the reactant complex of the gas-phase oxidative addition Pt(CH3)2(CO) + CH3CH2I → Pt(C2H5)(CH3)2I(CO), singlet
functional: PBE0-D3(BJ)//ωB97X-D3(BJ)
remark: not checked against measurements
H − H(separated reactants) at 298 K: -79.7 kJ/mol

the reactant complex of the gas-phase protolysis Pt(CH3)(cod)F + HF → Pt(cod)F2 + CH4, singlet; cod: 1,5-cyclooctadiene
functional: ωB97X-D3(BJ)
separation of the hydrogen and carbon atoms between which the reaction forms a bond: 4.18 Å
Mayer bond order of the new H–C bond made by the reaction: 0.00

hydrogenated amorphous silicon (a-Si:H) containing 10% hydrogen (H12Si108 supercell), reaction Si-H + HCl → Si-Cl + H2 of one molecule with one Si-H bond, one 1.5 Å Si–H bond chosen for a low-energy product, attacked Si bonded to 1 H and 3 Si, leaving H bonded to 1 Si
functional: r2SCAN on r2SCAN+rVV10 geometries
remark: barely checked against measurements; a learned potential made the glass; probably about 0.2 eV too low, to judge by coupled cluster on molecules
reaction barrier measured from the molecule's most stable state beside the bond: 0.88 eV

low-cristobalite SiO2 (101) facet terminated by single silanols at 4.9/nm², adsorbed product of the step O-H* + O-BCl2* → (O)2BCl* + HCl (earlier: BCl3 binds at O-H and loses Cl as HCl), adsorbate coverage of 0.61 per nm²
functional: r2SCAN on r2SCAN+rVV10 geometries
remark: the product may have lower forms
ΔE_vac relative to the adsorbate-free surface: 0.13 eV

V2AlC [P63/mmc], Zr migration by the vacancy mechanism, on Al's site, paired with a vacancy of Al
functional: optB86b-vdW on r2SCAN geometries
remark: not checked against measurements
vacancy–solute binding energy, positive for attraction: 0.02 eV

corundum (alumina), La-on-Al substitution adjacent to a C-on-Al substitution, charge -2, spin 1/2, about C1 symmetry, nucleus: Al with 6 O at 1.78 to 2.05 Å, 2.8 Å from the atom with the most spin
functional: HSE06
remark: the isotropic part lacks core polarization
²⁷Al principal hyperfine constant Aii (smallest in magnitude): 32.4 MHz
intermediate-magnitude principal value of the ²⁷Al hyperfine tensor: 33.0 MHz
largest-magnitude principal value of the ²⁷Al hyperfine tensor: 41.4 MHz

clean W(110) surface, one impact of a neutral 75 eV Ar atom, at normal incidence, aiming point 0.1 Å from the highest W atom, line of incidence 0.10 Å from surface W and 1.48 Å from W at a depth of 2.1 Å, substrate at 0 K, depths relative to the highest substrate atom, positive into the substrate
functional: r2SCAN molecular dynamics
remark: one trajectory, not a mean
kinetic energy carried by the projectile 21.7 fs into the trajectory: 19.69 eV
kinetic energy carried by the projectile 27.2 fs into the trajectory: 33.69 eV
kinetic energy carried by the projectile 32.3 fs into the trajectory: 34.61 eV
kinetic energy carried by the projectile 37.3 fs into the trajectory: 34.82 eV
kinetic energy carried by the projectile 42.3 fs into the trajectory: 34.83 eV

aqueous cleavage of the Si-H bond of SiH(NH2)2-H (a cluster model of hydrogen-rich nitride or polysilazane) by HF, extra explicit waters: 3, etchant: 1 M, mechanism: associative
functional: ωB97M-V/SMD//B3LYP-D4
remark: this method missed its lab check; probably overstates the barrier, as another protonated group would leave first
gas-phase electronic component of the free-energy barrier at 25 °C: 125.9 kJ/mol
implicit solvation contribution to the free energy barrier at 25 °C: -28.5 kJ/mol
ZPE part of the Gibbs barrier (25 °C): -15.2 kJ/mol
thermal enthalpy component of the free energy barrier at 25 °C: -0.7 kJ/mol
contribution of the entropy of activation to ΔG‡ at 25 °C (−TΔS‡): 1.7 kJ/mol

single Ge adatom on a WS2 monolayer
functional: transition-state theory on r2SCAN+rVV10
remark: this method missed its lab check on barriers
Γ_hop per path in the easiest direction at 25 °C: 46000 s⁻¹
Γ_hop per path in the easiest direction at 100 °C: 1.3e+06 s⁻¹
Γ_hop per path in the easiest direction at 250 °C: 6e+07 s⁻¹
Γ_hop per path in the easiest direction at 400 °C: 5e+08 s⁻¹

amorphous In-Zn oxide (In:Zn = 5:1), In atom (bonded to 5 O; 3.48 Å from the defect) at an O vacancy (charge 0; the missing O was bonded to 3 In; nearest metals In at 1.7 Å, In at 1.8 Å, In at 2.1 Å, In at 3.5 Å and In at 3.8 Å)
functional: r2SCAN
remark: not checked against measurements; a learned potential made the glass; it may ionize in a larger cell; with the core hole its sign may differ
initial-state In 1s core-level shift (CLS) from the mean In binding energy in the defect-free film: 0.26 eV
ΔEB(In 1s, initial state) with respect to the same site in the defect-free cell: -0.14 eV

fluorosilicate glass (SiOF) with 7% F (modelled as Si36F8O68), reaction Si-O + HBr → Si-Br + H-O of one molecule with one Si-O bond, at one 1.59 Å bond picked as typical, with the attacked Si bonded to 1 F and 3 O, and the leaving O to 2 Si at an angle of 153° to the bond
functional: PBE0-D3(BJ) on r2SCAN+rVV10 geometries
remark: the glass is a bond-switching model
theoretical HOMO–LUMO gap at Γ of the initial molecule-free cell: 8.41 eV
theoretical Eg (supercell, Γ, pre-reaction complex): 7.07 eV

monoclinic HfO2 [P21/c], interstitial Ir, charge +2, spin 1/2, about Ci symmetry, nucleus: Hf with 7 O at 2.04 to 2.26 Å, 3.78 Å from the atom with the most spin, mean of 2 alike
functional: PBEsol on HSE06 geometries
∫(ρ↑ − ρ↓) dV over the atom's Voronoi cell: -0.001 electrons

(0001) surface of β-Si3N4 covered with NH2 (6.0 nm⁻²) and NH (6.0 nm⁻²), reaction N-H* + P(NMe2)3 → N-P(NMe2)2* + HNMe2 (first ligand exchange), 1.50 nm² supercell
functional: HSE06-D3(BJ)//r2SCAN+rVV10 with a ωB97M-V cluster correction
remark: not checked against measurements
reactant adsorption energy (negative if bound): -0.67 eV
final-state energy with the by-product desorbed, referenced to the isolated reactants: -0.56 eV
ΔE_rxn from separated reactants to products still adsorbed on the surface: -0.98 eV
desorption energy of the gas-phase product: 0.42 eV

monoclinic gallium oxide, Li interstitial adjacent to a Fe-on-Ga substitution, charge +1, spin 5/2, on the Ga site with 6 O at a mean 2.00 Å, about C1 symmetry, nucleus: O with 3 Ga at 1.86 to 2.11 Å and 1 Fe at 2.05 Å, 2.05 Å from the atom with the most spin
functional: HSE06
¹⁷O HFC principal value Aii (lowest in magnitude): -7.06 MHz
¹⁷O principal hyperfine coupling constant (middle by magnitude): -7.34 MHz
¹⁷O A-tensor eigenvalue of largest magnitude: -15.9 MHz
core correction A1c to the ¹⁷O Fermi-contact hyperfine coupling: 2.35 MHz

a shorted capacitor of wurtzite Al0.86B0.14N (0001) between Ir(111) electrodes, 8 cation planes thick, ordered alloy with zigzag chains of the rarer cation, fcc Ir strained to fit the film, abrupt single-domain model
functional: PBEsol with a finer k-mesh on r2SCAN+rVV10 geometries
remark: the same calculation in r2SCAN+rVV10 missed its lab check; includes any change in the interface's bonding
electron barrier change ΔΦn upon polarization switching (away from the electrode minus toward it): 0.61 eV

bare Al(111) surface, ordered monolayer of the carboxylic acid C13H23F3O2 (R-COOH → RCOO* + ½ H2, R = 12,12,12-trifluorododecyl), 4.84 molecules/nm², 1 per cell
functional: optB88-vdW on rev-vdW-DF2 geometries
remark: not checked against measurements; noisy by about 0.05 eV
Φ_bare: 4.26 eV

wurtzite zinc oxide, Fe interstitial, charge state +3, 5 unpaired electrons, free-carrier scattering neglected, defect concentration 1 × 10²⁰ cm⁻³
functional: r2SCAN + T-matrix and Boltzmann transport
remark: this method missed its lab check on dopants that give free carriers; the defect's scattering is probably a little low; leaves out scattering by the defect's spin or reorientation; the longest shear waves are probably too slow
average phonon-defect relaxation rate 1/τ at 0.5 THz, force-constant change only: 0.30 ns⁻¹
average phonon-defect relaxation rate 1/τ at 1 THz, force-constant change only: 3.9 ns⁻¹

bare hexagonal La2O3(0001), ligand transfer O* + Hacac → O-H* + acac*, which hands acac to a top La atom (originally bonded to 6 O), 1.20 nm² cell
functional: r2SCAN+rVV10
interatomic O-La distance in the activated complex (bond made by the reaction): 2.55 Å
interatomic H-O distance in the activated complex (bond made by the reaction): 1.72 Å
hydrogen-oxygen distance in the transition-state geometry, for the bond that breaks: 1.02 Å
lower bound on the imaginary frequency of the first-order saddle point: 84 1/cm

a regular Hf-O bond near the interface of HfO2 on GaAs(110), 1.8 Å into the amorphous HfO2 from interface 1, the upper (110) face of GaAs against HfO2, total charge 0, reaction: Hf-O + H2 → Hf-H + H-O
functional: r2SCAN+rVV10
remark: one path at one site in one model; the reactants have a lower arrangement; not checked against measurements
initial-state energy on the reaction path, measured from the bare neutral site and isolated H2: 0.39 eV

H diffusion along the Σ5 (001) twist grain boundary in bcc Mo
functional: RPBE
remark: the same calculation in r2SCAN missed its lab check
ΔE for moving the solute from its most stable bulk Mo site to the segregation site (negative = downhill): -0.86 eV

bare θ-TaN(0001), Ta-terminated, etch step CF4(g) → CF3 (on 3 Ta) + F (on 3 Ta) (CF4 breaking its C-F bond), 0.89 nm² surface cell
functional: r2SCAN+rVV10
remark: not checked against measurements; a structure isn't fully relaxed; its electronic state is in doubt; the surface is metastable, as it has a lower form
energy barrier from the adsorbed state: 0.91 eV
apparent activation barrier relative to the separated reactants: 0.71 eV
overall energy barrier (largest energy rise from any state to any later state): 0.91 eV

M-phase (P21/c) HfO2 (-111) film with 6 layers of metal ions and vacuum on both sides, 2 H2O on each face, 2 Y_Hf + 1 V_O per 44 Å² cell, dopants in the subsurface cation layer
functional: r2SCAN+rVV10
remark: not checked against measurements
average effective coordination number of Y: 6.85
mean Y bond distance: 2.301 Å
average Bader charge of Y: 2.24 e
distance between the two closest Y atoms: 3.65 Å
shortest Y–V_O distance: 3.43 Å
average change in bond vectors far from the dopants: 0.05 Å

Hf [P63/mmc], Si on Hf's site
functional: r2SCAN
local magnetic moment on Si: 0 μB
trace of the relaxation volume tensor: -11.7 Å3
shortest Si-Hf interatomic distance: 3.04 Å

a-InZnO (In:Zn = 2:1), Zn atom (bonded to 5 O; 3.46 Å from the defect) at interstitial H (charge -1; as H on metal; nearest metals In at 1.9 Å, In at 2.0 Å, In at 2.2 Å, In at 3.0 Å and Zn at 3.3 Å)
functional: r2SCAN
remark: not checked against measurements; a learned potential made the glass; usually not the lowest form at this charge; includes a lasting rearrangement of the glass; without the cell's charged background, about 0.2 eV higher per unit of positive charge; with the core hole its sign may differ
initial-state Zn 1s core-level shift (CLS) from the mean Zn binding energy in the defect-free film: -0.47 eV
ΔEB(Zn 1s, initial state) with respect to the same site in the defect-free cell: 0.11 eV